Relaxed structures from a DFT study of N on O's site next to Sr on Hf's site in HfZrO4 (Pc); polar orthorhombic phase, Hf and Zr in alternate (001) planes, on the O site with 2 Hf and 1 Zr at a mean 2.11 Å

They can include metastable forms, forms that only their symmetry keeps from distorting, and reference structures, such as a clean host or a free molecule. Many lattices were held, and may come from another functional. Learned potentials proposed many of the starting structures, and made any amorphous part.

A supercell with the defect (23 Hf, 1 N, 95 O, 1 Sr and 24 Zr atoms, charge +2, net moment 1 μB), relaxed in HSE06:
144
Lattice="-5.2731 -10.1022 5.0861 -5.25 5.0511 -10.1482 5.2808 -5.0511 -10.1641" pbc="T T T"
Zr -0.253 -1.181 -18.131
O -1.511 -5.003 -16.599
O -1.368 -0.17 -16.565
N 0.856 -1.653 -16.251
O -3.142 -2.825 -15.999
Hf -2.449 -6.235 -15.238
Sr -0.021 -3.775 -15.183
Hf -2.597 -1.092 -15.152
O -3.871 -5.258 -13.967
O -1.206 0.182 -13.999
O -1.347 -5.027 -13.853
O -3.854 -0.131 -13.936
O -1.772 -2.268 -13.617
O -1.889 -7.335 -13.476
O -4.459 -2.814 -13.498
O -4.532 -7.958 -13.42
O 0.864 -2.749 -13.21
Zr -2.724 -8.882 -12.718
Zr -5.411 -6.25 -12.695
Zr -0.125 -6.237 -12.689
Zr -2.763 -3.913 -12.71
Zr 2.476 -3.865 -12.677
Zr -2.782 1.234 -12.654
Zr -0.125 -1.156 -12.646
O 3.885 -4.855 -11.451
O -1.344 -9.869 -11.382
O -4.009 -5.274 -11.411
O 1.231 -5.222 -11.394
O -1.384 -4.856 -11.376
O -4.032 -0.186 -11.438
O -1.411 0.185 -11.42
O -3.995 -10.478 -11.262
O -3.345 -8.008 -10.873
O -5.987 -7.308 -10.878
O -0.72 -7.242 -10.878
O -3.345 -2.864 -10.924
O -5.973 -2.217 -10.906
O -0.712 -2.19 -10.879
O -3.343 2.19 -10.854
O 1.964 -2.891 -10.763
Hf 0.256 -8.883 -10.173
Hf 2.768 -6.18 -10.227
Hf -2.451 -1.204 -10.184
Hf -5.095 1.157 -10.181
Hf -2.429 -6.227 -10.143
Hf -5.058 -3.882 -10.146
Hf 0.186 -3.863 -10.135
Hf -5.069 -8.825 -9.988
Hf -2.158 -11.119 -9.938
O 3.993 -4.767 -8.987
O -3.836 -0.202 -8.966
O -3.822 -5.234 -8.887
O 1.433 -5.244 -8.871
O -6.453 -4.875 -8.891
O -1.2 -4.877 -8.884
O -6.447 0.173 -8.911
O -1.206 0.167 -8.916
O -3.74 -10.213 -8.846
O -1.066 -9.865 -8.805
O 0.738 -7.901 -8.374
O 3.344 -7.248 -8.429
O -4.545 -2.875 -8.356
O -7.159 -2.208 -8.383
O -1.916 -2.175 -8.364
O -1.817 -12.271 -8.305
O -4.554 -7.893 -8.299
O -7.167 -7.225 -8.346
O -1.925 -7.228 -8.35
O 0.71 -2.89 -8.302
O -4.57 2.123 -8.341
Zr 2.467 -8.964 -7.666
Zr -2.761 1.078 -7.737
Zr -5.416 -6.175 -7.58
Zr -0.15 -6.226 -7.62
Zr -8.024 -3.871 -7.627
Zr 2.464 -3.869 -7.599
Zr -2.784 -3.849 -7.598
Zr -5.398 -1.18 -7.584
Zr -0.148 -1.18 -7.61
Zr -0.065 -11.325 -7.53
Zr -2.736 -8.878 -7.51
O -3.902 -0.202 -6.426
O -1.384 0.263 -6.352
O -4.037 -10.265 -6.292
O 1.204 -10.214 -6.322
O -1.412 -9.935 -6.298
O -9.279 -5.231 -6.318
O -4.034 -5.221 -6.324
O 1.18 -5.202 -6.313
O -6.66 -4.859 -6.32
O -1.41 -4.858 -6.33
O -3.389 2.59 -5.928
O -3.352 -7.888 -5.763
O -0.694 -7.262 -5.823
O -5.991 -7.248 -5.796
O -3.341 -2.859 -5.764
O 1.948 -2.902 -5.762
O -8.639 -2.826 -5.839
O -5.969 -2.196 -5.781
O -0.722 -2.15 -5.8
O -0.698 -12.272 -5.74
Hf 0.205 -13.951 -5.117
Hf 0.17 -8.924 -5.051
Hf -7.692 -6.239 -5.06
Hf -2.44 -6.202 -5.064
Hf -5.073 -3.861 -5.051
Hf 0.138 -3.819 -5.064
Hf -2.484 -1.121 -5.077
Hf -2.463 -11.285 -5.032
Hf -5.081 -8.91 -5.049
O -3.842 -10.282 -3.787
O -1.195 -9.901 -3.798
O -9.128 -5.252 -3.784
O -3.833 -5.252 -3.81
O -6.47 -4.904 -3.795
O -1.203 -4.873 -3.818
O -1.203 0.194 -3.835
O -3.814 -0.222 -3.736
O -7.192 -7.256 -3.268
O -1.909 -7.243 -3.287
O 0.696 -2.852 -3.251
O -1.911 -2.182 -3.251
O -1.945 -12.256 -3.205
O -4.565 -7.934 -3.246
O -4.569 -2.898 -3.247
Zr -2.784 -3.871 -2.559
Zr -2.78 -8.921 -2.514
Zr -5.416 -6.248 -2.517
Zr -0.168 -6.24 -2.531
Zr -0.163 -1.158 -2.536
O -1.39 -9.945 -1.25
O -4.022 -5.237 -1.254
O -1.4 -4.856 -1.272
O -4.026 -10.31 -1.245
O -3.357 -7.917 -0.722
O -5.985 -7.231 -0.666
O -3.347 -2.838 -0.747
O -0.701 -2.125 -0.632
Hf -2.459 -11.28 0.006
Hf -5.071 -8.944 0.01
Hf -2.436 -6.242 -0.002
O -3.836 -10.291 1.264
O -3.819 -5.266 1.266
O -4.545 -7.944 1.818
